Simulation summary

bare (0001) surface of α-Al2O3, surface Al atom (bonded to 3 O, and to F of the adsorbate; 0.3 Å above the adsorbate-free surface's top heavy atom; Al-O 1.71 to 1.74 Å, Al-adsorbate F 1.78 Å) beside intact adsorbed SF4, adsorbed at a surface density of 0.73 × 10¹⁴ per cm² | r²SCAN ΔSCF on r²SCAN+rVV10 geometries (remark: its lab check passed, but had no case like this; partly dissociated, with a bond stretched by over 18%; its calibration, in a metal, may not carry over; at best metastable, as a reacted form is lower) | core-level Al 2p3/2 binding energy (from the vacuum level of the adsorbate-free surface, calibrated to one measured line) 78.65 eV